First-principles data

crystal & system & theory & remark & Arrhenius activation energy of the reaction from the adsorbed state at 250 °C [eV] & common logarithm of the forward reaction rate coefficient (per second, from the adsorbed state) at 250 °C & base-10 logarithm of the reverse rate coefficient in s⁻¹ at 250 °C & log₁₀ of the forward reaction rate per surface site (s⁻¹) at 250 °C, back reaction ignored \\
\hline
amorphous HfO$_{2}$ film surface with an areal OH density of 6.7/nm² & reaction Hf(NMe2)4 → HfC8H24N4(H)* (in which the surface's O-H bond parts, with what it took from the surface in brackets; Hf(NMe2)4 = tetrakis(dimethylamido)hafnium) at a full inhibitor layer of trimethoxy(propyl)silane (bound by Si(nPr)(OMe)3 + H* → SiC5H13O2* + CH4O; 2.5 per nm²), 1.19 nm² periodic slab, gas held at 10 Pa & transition-state theory on optB88-vdW//r²SCAN+rVV10 & not checked against measurements; an unconfirmed saddle; one patch of a glass that a learned potential made; with estimated vibrations & 1.16 & -1.3 & 11.3 & -8.6 \\